DFT results

Calculations on an N atom (in C8H25N4Ti, which has no bond to the surface; bonded to 2 C and Ti; one of 3 alike) of reacted Ti(NMe2)4 (turned into C8H25N4Ti (with H from the slab, with no bond to the surface)) on Ru(0001) fully covered with fcc-site H (areal coverage of 0.99 per square nanometer) with PBEsol ΔSCF on r²SCAN+rVV10 geometries (remark: not checked against measurements; other products may be lower; the hole is probably overscreened in this small cell; a charge-transfer final state, so the main line may lie higher) yield a N 1s core-electron binding energy shift (ΔCEBE) referenced to N attached to 2 C and one Ti in gaseous Ti(N(CH3)2)4 after addition of the work function of the surface without adsorbates of 1.18 eV.
With PBEsol ΔSCF on r²SCAN+rVV10 geometries, we obtain for an N atom (in C4H10N; bonded to 2 C, and to Si of the surface) of reacted SiH2(NEt2)2 (split into C4H12NSi (on O) and C4H10N (on Si)) on dehydrated amorphous SiO2 with strained, exposed Si sites and 1.4 free OH/nm² (areal coverage of 0.69 per square nanometer) (remark: not checked against measurements; one small patch, and a learned potential made the glass; the surface is metastable, as it has a lower form; other products may be lower) a core-level N 1s binding-energy shift (relative to N bonded to 2 C and Si in gaseous SiH2(NEt2)2) of 0.34 eV.
Calculations on an N atom (bonded to 2 H, and to 2 Mo of the surface) of intact adsorbed NH2 on clean (110) surface of molybdenum (areal coverage of 0.89 per square nanometer) with r²SCAN ΔSCF on r²SCAN+rVV10 geometries (remark: not checked against measurements) yield a ΔBE(N 1s) vs. N bonded to 3 H in gas-phase NH3, after adding the work function Φ of the adsorbate-free surface of -2.89 eV, a N 1s BE shift due to initial-state effects, relative to N with bonds to 3 H in NH3 vapor, with the adsorbate-free surface's WF added of 1.50 eV and a core-hole relaxation component of the nitrogen 1s binding energy shift relative to N bonded to 3 H in an isolated NH3 molecule, vacuum-aligned by adding the work function of the adsorbate-free slab of -4.39 eV.
With HSE06 ΔSCF on r²SCAN geometries, we obtain for a vacancy on the nitrogen sublattice in aluminium nitride (AlN) (charge +1, atom: N with 4 Al at 1.86 to 1.92 Å, 3.1 Å from the defect) (remark: such values missed their lab check) a N 1s XPS chemical shift relative to the defect-free host of 0.58 eV.
With r²SCAN ΔSCF, we obtain for an antimony-on-nitrogen substitution in gallium mononitride (GaN) (charge 0, atom: N with 4 Ga at 1.96 to 1.97 Å, 5.1 Å from the defect) (remark: such values missed their lab check) a N 1s XPS chemical shift relative to the defect-free host of 0.05 eV, a N 1s BE shift due to initial-state effects, relative to the perfect lattice of 0.12 eV and a final-state contribution to the N 1s core-level shift relative to the perfect crystal of -0.07 eV.
Calculations on an N atom (in C6H23HfN6Ti; bonded to 2 H and Hf; accepting an H bond from N) of the adsorbed product of the step Hf-N-H* + Ti(NMe2)4 → Hf-N-Ti(NMe2)3* + HNMe2 (earlier: HfCl4 binds at N-H and loses Cl as HCl, then NH3 replaces the grafted group's Cl with NH2, releasing HCl (three times)) on β-Si3N4(0001) termination carrying 6.0 NH2 + 6.0 NH per nm² (areal coverage of 0.67 per square nanometer) with PBEsol ΔSCF on r²SCAN+rVV10 geometries (remark: not checked against measurements; the product may have lower forms) yield a N 1s BE shift from N with 3 bonded H neighbors in NH3 vapor of -4.57 eV.
With r²SCAN ΔSCF on r²SCAN+rVV10 geometries, we obtain for an N atom (in C6H18N3Zr; bonded to 2 C and Zr) of the adsorbed product of the step O-H* + Zr(NMe2)4 → O-Zr(NMe2)3* + HNMe2 on hydroxylated monoclinic HfO2(-111), with 2.3 terminal OH and 2.3 bridging OH per nm² (coverage 0.76 per nm²) (remark: not checked against measurements; the product may have lower forms) a core-level shift (CLS) of N 1s relative to N with 2 C and one Zr as bonded neighbours in the isolated Zr(NMe2)4 molecule of -0.14 eV, an initial-state N 1s binding-energy shift vs. N bound to 2 C and Zr in Zr(NMe2)4(g) of 0.72 eV and a final-state (screening) part of the N 1s shift (relative to N bonded to 2 C and Zr in gaseous Zr(NMe2)4) of -0.86 eV.
With LAK ΔSCF on r²SCAN geometries, we obtain for an N atom (bonded to 6 Ti at 1.91 to 2.47 Å; 2.2 Å from the defect's centre; 1.8 Å into the electrode from the electrode's outer plane against the amorphous HfO2) at interstitial O (3.2 Å into the electrode from the electrode's outer plane against the amorphous HfO2) in a stack of junction of amorphous HfO2 and amorphous SiO2 between TiN(001) slabs with its oxygen content raised by 1.7 atoms per square nanometer (remark: atoms' shifts narrowly missed their lab check; one small model of the interface) a ΔE_B(N 1s) relative to the same atom in the defect-free system of -0.77 eV.
With PBEsol ΔSCF on r²SCAN+rVV10 geometries, we obtain for an N atom (bonded to 2 C and Hf) of intact adsorbed Hf(NMe2)4 on clean (111) surface of rhodium (areal coverage of 1.01 per square nanometer) (remark: not checked against measurements; the hole is probably overscreened in this small cell; a charge-transfer final state, so the main line may lie higher) a N 1s core-electron binding energy shift (ΔCEBE) from N attached to 2 C and one Hf in an isolated Hf(NMe2)4 molecule after adding the work function of the surface without adsorbate of 0.20 eV.
With PBEsol ΔSCF on r²SCAN+rVV10 geometries, we obtain for an N atom (bonded to 2 H and N) of intact adsorbed N2H4 on pristine NiSi(010) in the Pnma setting with b as the smallest lattice parameter (areal coverage of 0.89 per square nanometer) (remark: not checked against measurements; the thin slab distorts; the surface is metastable, as it has a lower form; at best metastable, as a reacted form is lower) a binding-energy shift ΔE_B of the N 1s level from that of N bound to 2 H and one N in gaseous N2H4 after addition of the adsorbate-free surface's work function φ of -1.29 eV.
With PBEsol ΔSCF on r²SCAN+rVV10 geometries, we obtain for an N atom (in C4H12NSi; bonded to 2 C and Si, and to Al of the surface) of the adsorbed product of the step SiMe2(NMe2)2 → SiMe2(NMe2)* + NMe2* on bare α-Al2O3 (0001) substrate (areal coverage of 0.73 per square nanometer) (remark: not checked against measurements; the product may have lower forms) a N 1s BE shift referenced to N attached to 2 C and one Si in BDMADMS vapor of 0.94 eV.
Calculations on a nitrogen-on-oxygen substitution adjacent to a sulfur-on-oxygen substitution in zinc monoxide (ZnO) (charge -1, atom: N with 4 Zn at 1.90 to 1.91 Å, part of the defect) with r²SCAN ΔSCF (remark: such values missed their lab check) yield a N 1s binding energy minus that of nitrogen substituting for oxygen in charge state -1 of 0.00 eV, an initial-state N 1s binding-energy shift with respect to the N_O defect with charge -1 of 0.00 eV and a final-state contribution to the N 1s core-level shift relative to N on the O site in charge state -1 of 0.00 eV.
With r²SCAN ΔSCF on r²SCAN+rVV10 geometries, we obtain for an N atom (in C3H8N; bonded to 2 C, and to Ti of the surface) of the adsorbed product of the step Hf(NEtMe)4 → Hf(NEtMe)3* + NEtMe* on pristine TiN(100) (areal coverage of 0.86 per square nanometer) (remark: not checked against measurements; the product may have lower forms; the hole is probably overscreened in this small cell) a core-level N 1s binding-energy shift (relative to N bonded to 2 C and Hf in gaseous Hf(NEtMe)4, after adding the adsorbate-free surface's work function) of -2.08 eV and a final-state (screening) part of the N 1s shift (relative to N bonded to 2 C and Hf in gaseous Hf(NEtMe)4, after adding the adsorbate-free surface's work function) of -1.98 eV.
Calculations on an N atom (bonded to 3 Si at 1.74 to 1.76 Å; 5.9 Å from the defect's centre; 0.8 Å into the amorphous Si3N4 from the interface) at a Si vacancy with added 2 H (charge 0; 4.3 Å into the Si from the interface) in a stack of Si3N4/Si(001) with HSE06 ΔSCF (remark: atoms' shifts narrowly missed their lab check; one small model of the interface) yield a ΔE_B(N 1s) relative to the same atom in the defect-free system of -0.01 eV.
With PBEsol ΔSCF on r²SCAN+rVV10 geometries, we obtain for an N atom (in C6H17N2OZr; bonded to 2 C and Zr, and to Ga of the surface) of the adsorbed product of the step O-Zr(NEtMe)3* + H2O → O-Zr(NEtMe)2(OH)* + HNEtMe (earlier: Zr(NEtMe)4 binds at O-H and loses NEtMe as HNEtMe) on am-InGaZnO4 with a surface OH concentration of 6.9 per nm² (areal coverage of 0.86 per square nanometer) (remark: not checked against measurements; one small patch, and a learned potential made the glass; the surface is metastable, as it has a lower form; the product may have lower forms) a N 1s core-level shift (CLS) referenced to N bonded to 2 C and Zr in a free Zr(NMeEt)4 molecule of 0.74 eV.
With r²SCAN ΔSCF on HSE06 geometries, we obtain for an N atom (bonded to 3 Si at 1.74 to 1.79 Å; 2.7 Å into the amorphous Si3N4 from the interface) in a stack of SiO2-on-Si3N4 structure (model no. 2) (remark: atoms' shifts narrowly missed their lab check; one small model of the interface) a ΔBE(N 1s) vs. the amorphous Si3N4 interior mean of 0.21 eV.
Calculations on an N atom (in C11H22HfN3; bonded to 2 C and Hf; one of 2 alike) of reacted HfCp(NMe2)3 (split into C11H22HfN3 (on Al and Ru) and H (on Ru)) on bare RuAl(110) (coverage 1.00 per nm²) with PBEsol ΔSCF on r²SCAN+rVV10 geometries (remark: not checked against measurements; other products may be lower; the hole is probably overscreened in this small cell) yield a work-function-corrected N 1s BE shift (adsorbate-free surface Φ added) relative to N coordinated to 2 C and one Hf in tris(dimethylamino)cyclopentadienylhafnium vapor of -0.39 eV.
Calculations on an N atom (bonded to 2 C and Hf, and to Ir of the surface; one of 3 alike) of intact adsorbed HfCp(NMe2)3 on clean (111) surface of iridium (areal coverage of 0.98 per square nanometer) with PBEsol ΔSCF on r²SCAN+rVV10 geometries (remark: not checked against measurements) yield a work-function-corrected N 1s BE shift (adsorbate-free surface Φ added) relative to N coordinated to 2 C and one Hf in tris(dimethylamino)cyclopentadienylhafnium vapor of 1.49 eV.
With r²SCAN ΔSCF on HSE06 geometries, we obtain for an N atom (bonded to 1 H at 1.00 Å, 1 Al at 1.91 Å and 2 Ga at 1.97 Å; bonded to the added H; 6.4 Å into the Al0.25Ga0.75N from the interface at the Ga face (0001) of GaN) at interstitial H (charge +1; 5.4 Å into the Al0.25Ga0.75N from the interface at the Ga face (0001) of GaN) in a stack of Al0.25Ga0.75N grown pseudomorphically on GaN(0001) (remark: atoms' shifts narrowly missed their lab check; one small model of the interface; the alloy is an ordered stand-in; includes this model's interface dipole) a shift in the nitrogen 1s core-electron binding energy from its mean inside the pristine GaN of 1.27 eV.
Calculations on an N atom (bonded to 3 Si at 1.65 to 1.76 Å; 3.0 Å from the defect's centre; 5.5 Å into the amorphous Si3N4 from the interface at the metal face (0001) of Al0.25Ga0.75N) at an N vacancy (charge +1; 3.4 Å into the amorphous Si3N4 from the interface at the metal face (0001) of Al0.25Ga0.75N) in a stack of Si3N4/Al0.25Ga0.75N stack with interfaces on the polar Al0.25Ga0.75N faces with r²SCAN ΔSCF on HSE06 geometries (remark: atoms' shifts narrowly missed their lab check; one small model of the interface; includes this model's interface dipole) yield a shift in the nitrogen 1s core-electron binding energy from its mean inside the pristine Al0.25Ga0.75N of 0.51 eV.
Calculations on an N atom (bonded to 2 C and Sn; N-C 1.44 to 1.46 Å, N-Sn 2.06 Å; one of 2 alike) of intact adsorbed Sn(NMe2)4 on bare Si(100) p(2×2) surface with tilted dimers (areal coverage of 0.85 per square nanometer) with HSE06 ΔSCF on r²SCAN+rVV10 geometries (remark: not checked against measurements; at best metastable, as a reacted form is lower) yield a N 1s core-level shift (CLS) referenced to N with 2 C and one Sn as bonded neighbors in the isolated Sn(NMe2)4 molecule of -0.28 eV.
Calculations on an N atom (in F2N; bonded to 2 F, and to Ge of the surface) of reacted NF3 (split into F2N (on Ge) and F (on Si)) on H-terminated Si0.5Ge0.5(100)-(2×1) (one H per dimer atom) (areal coverage of 0.82 per square nanometer) with r²SCAN ΔSCF on r²SCAN+rVV10 geometries (remark: not checked against measurements; one random arrangement of the alloy; other products may be lower; less sure, as electrons probably drifted into a level that the hole pulls down) yield a N 1s BE shift from N with 3 bonded F neighbors in NF3 vapor of -7.82 eV and a N 1s final-state shift (screening part only) vs. N bonded to 3 F in NF3(g) of -3.55 eV.
With PBEsol ΔSCF on r²SCAN+rVV10 geometries, we obtain for an N atom (in N2; bonded to N, and to 3 W of the surface; one of 2 alike) of reacted N2O (split into N2 (on W) and O (on W)) on clean (110) surface of tungsten (areal coverage of 0.88 per square nanometer) (remark: not checked against measurements; other products may be lower) a ΔBE(N 1s) relative to N-bonded N in N2O gas, after adding the adsorbate-free surface work function Φ of -4.86 eV.
Calculations on an N atom (bonded to 1 H at 1.00 Å and 3 Ga at 1.95 to 1.96 Å; bonded to the added H; 6.2 Å into the GaN from the interface at the N face (000-1) of GaN) at interstitial H (charge +1; 5.2 Å into the GaN from the interface at the N face (000-1) of GaN) in a stack of SiO2/GaN stack with interfaces on the polar GaN faces with PBEsol ΔSCF on HSE06 geometries (remark: atoms' shifts narrowly missed their lab check; one small model of the interface) yield a shift in the nitrogen 1s core-electron binding energy from its mean inside the pristine GaN of 1.03 eV, an initial-state part of ΔE_B(N 1s) w.r.t. the mean E_B of interior sites in GaN with the defect absent of 0.67 eV and a N 1s CLS, final-state term (zero at the mean line inside defect-free GaN) of 0.36 eV.
Calculations on an N atom (bonded to 3 Si at 1.81 to 1.83 Å; 4.4 Å from the defect's centre; 2.0 Å into the amorphous Si3N4 from the interface at the N face (000-1) of GaN) at an N vacancy (charge +1; 5.5 Å into the amorphous Si3N4 from the interface at the Ga face (0001) of GaN) in a stack of Si3N4/GaN stack with interfaces on the polar GaN faces with r²SCAN ΔSCF on HSE06 geometries (remark: atoms' shifts narrowly missed their lab check; one small model of the interface) yield a ΔE_B(N 1s) relative to the same atom in the defect-free system of 2.14 eV.